Computed values

## In-Zn-O in the amorphous phase (In:Zn at. ratio 5:1), In atom (bonded to 5 O; 3.26 Å from the defect) at interstitial H (charge -1; as H on metal; nearest metals In at 1.7 Å, In at 2.5 Å, In at 3.1 Å, In at 3.3 Å and In at 3.4 Å)
DFT (r2SCAN) results
remark: such values missed their lab check, which had only other elements; a learned potential made the glass; usually not the lowest form at this charge; includes a lasting rearrangement of the glass
quadrupole coupling C_Q of ¹¹⁵In: -205 MHz
field-gradient asymmetry η: 0.15

## In-Ga-O in the amorphous phase (In:Ga at. ratio 3:1), In atom (bonded to 6 O at 2.09 to 2.32 Å), quenched, defect-free, sample ID 7
DFT (r2SCAN) results
remark: such values missed their lab check, which had only other elements; a learned potential made the glass
quadrupole coupling C_Q of ¹¹⁵In: -180 MHz
field-gradient asymmetry η: 0.12

## In-Zn-O in the amorphous phase (In:Zn at. ratio 2:1), In atom (bonded to 5 O; to 6 O without the defect; 2.36 Å from the defect) at an O vacancy (charge 0; the missing O was bonded to 3 In; nearest metals In at 1.6 Å, In at 2.0 Å, In at 2.4 Å, Zn at 3.1 Å and In at 3.5 Å)
DFT (r2SCAN) results
remark: such values missed their lab check, which had only other elements; a learned potential made the glass
quadrupole coupling C_Q of ¹¹⁵In: -230 MHz
field-gradient asymmetry η: 0.85

## amorphous In-Ga oxide (In:Ga = 1:1), In atom (with a share of the trapped electrons; neighbours O at 2.21, 2.21, 2.24 and 2.50 Å; H at 2.03 Å; nearest metal Ga at 2.71 Å; 1.71 Å from the defect) at an O vacancy with one H 2.1 Å away (charge -1; as H on metal; the missing O was bonded to 1 In and 2 Ga; the metals nearest to the vacant site are Ga at 1.4 Å, In at 1.7 Å, Ga at 2.5 Å, Ga at 3.4 Å and Ga at 3.4 Å)
HSE06 on r²SCAN geometries results
remark: such values missed their lab check, which had only other elements; a learned potential made the glass; the structure isn't a minimum in HSE06; metals trap two of the electrons, and in HSE06 such forms are almost never as stable as charge +1
quadrupole coupling C_Q of ¹¹⁵In: -265 MHz
field-gradient asymmetry η: 0.77

## amorphous phase of In-Ga-Zn-O with 3:2:1 cation stoichiometry, In atom (bonded to 7 O at 2.10 to 2.39 Å), quenched, defect-free, sample ID 6
HSE06 on r²SCAN geometries results
remark: such values missed their lab check, which had only other elements; a learned potential made the glass
quadrupole coupling C_Q of ¹¹⁵In: 194 MHz

## amorphous In2O3, In atom (bonded to 6 O and 1 H; to 6 O without the defect; 2.23 Å from the defect) at interstitial H (charge -1; as H on metal; nearest metals In at 1.7 Å, In at 2.2 Å, In at 2.6 Å, In at 2.8 Å and In at 2.9 Å)
DFT (r2SCAN) results
remark: such values missed their lab check, which had only other elements; a learned potential made the glass; usually not the lowest form at this charge
quadrupole coupling C_Q of ¹¹⁵In: 229 MHz
field-gradient asymmetry η: 0.42

## amorphous phase of In-Ga-Zn-O with 2:3:1 cation stoichiometry, In atom (bonded to 5 O; 3.89 Å from the defect) at an O vacancy (charge 0; the missing O was bonded to 2 Ga and 1 Zn; nearest metals Ga at 1.6 Å, Ga at 1.7 Å, Zn at 2.7 Å, Ga at 3.4 Å and Zn at 3.5 Å)
LAK on r²SCAN geometries results
remark: such values missed their lab check, which had only other elements; a learned potential made the glass; the sign means little, as η is near 1
quadrupole coupling C_Q of ¹¹⁵In: 112 MHz

## amorphous In-Ga-Zn oxide (In:Ga:Zn = 4:1:1), In atom (bonded to 6 O at 2.06 to 2.24 Å), defect-free, quenched sample 6
HSE06 on r²SCAN geometries results
remark: such values missed their lab check, which had only other elements; a learned potential made the glass
quadrupole coupling C_Q of ¹¹⁵In: -194 MHz

## amorphous In-Ga oxide (In:Ga = 2:1), In atom (bonded to 7 O; to 6 O without the defect; 3.65 Å from the defect) at interstitial H (charge -1; as a hydroxyl; nearest metals In at 2.6 Å, In at 2.6 Å, In at 2.8 Å, In at 2.9 Å and In at 3.3 Å)
DFT (r2SCAN) results
remark: such values missed their lab check, which had only other elements; a learned potential made the glass; metals trap two of the electrons, and in HSE06 such forms are almost never as stable as charge +1
quadrupole coupling C_Q of ¹¹⁵In: -224 MHz
field-gradient asymmetry η: 0.89

## amorphous phase of In-Ga-Zn-O with 10:1:1 cation stoichiometry, In atom (bonded to 4 O and 1 H; to 5 O without the defect; 2.02 Å from the defect) at an O vacancy holding one H (charge +1; as H on metal; the missing O was bonded to 4 In; nearest metals In at 2.1 Å, In at 2.1 Å, In at 2.5 Å, In at 2.9 Å and Zn at 3.7 Å)
LAK on r²SCAN geometries results
remark: such values missed their lab check, which had only other elements; a learned potential made the glass
quadrupole coupling C_Q of ¹¹⁵In: 390 MHz

## amorphous phase of In-Ga-Zn-O with 1:4:1 cation stoichiometry, In atom (bonded to 6 O; 3.37 Å from the defect) at an O vacancy holding one H (charge -1; as H on metal; the missing O was bonded to 1 In, 1 Ga and 2 Zn; nearest metals Zn at 1.9 Å, Zn at 2.0 Å, Ga at 2.2 Å, In at 2.2 Å and Ga at 3.4 Å)
DFT (r2SCAN) results
remark: such values missed their lab check, which had only other elements; a learned potential made the glass; metals trap two of the electrons, and in HSE06 such forms are almost never as stable as charge +1; includes a lasting rearrangement of the glass; the sign means little, as η is near 1
quadrupole coupling C_Q of ¹¹⁵In: -243 MHz
field-gradient asymmetry η: 0.98

## In-Zn-O in the amorphous phase (In:Zn at. ratio 1:2), In atom (bonded to 5 O; 3.98 Å from the defect) at an O vacancy holding one H (charge +1; as H on metal; the missing O was bonded to 1 In and 3 Zn; nearest metals Zn at 1.9 Å, Zn at 1.9 Å, In at 2.4 Å, Zn at 2.8 Å and In at 3.0 Å)
LAK on r²SCAN geometries results
remark: such values missed their lab check, which had only other elements; a learned potential made the glass; includes a lasting rearrangement of the glass
quadrupole coupling C_Q of ¹¹⁵In: 223 MHz

## amorphous In-Ga-Zn oxide (In:Ga:Zn = 3:1:1), In atom (bonded to 4 O; 3.08 Å from the defect) at an O vacancy (charge 0; the missing O was bonded to 2 In and 1 Ga; nearest metals In at 1.6 Å, Ga at 1.7 Å, In at 2.2 Å, In at 3.1 Å and Zn at 3.5 Å)
DFT (r2SCAN) results
remark: such values missed their lab check, which had only other elements; a learned potential made the glass
quadrupole coupling C_Q of ¹¹⁵In: 204 MHz
field-gradient asymmetry η: 0.26

## amorphous phase of In-Ga-Zn-O with 2:1:3 cation stoichiometry, In atom (bonded to 6 O; 3.91 Å from the defect) at an O vacancy (charge +2; the missing O was bonded to 2 In and 2 Zn; nearest metals In at 2.4 Å, In at 2.4 Å, Zn at 2.6 Å, Zn at 3.4 Å and Zn at 3.5 Å)
LAK on r²SCAN geometries results
remark: such values missed their lab check, which had only other elements; a learned potential made the glass
quadrupole coupling C_Q of ¹¹⁵In: 163 MHz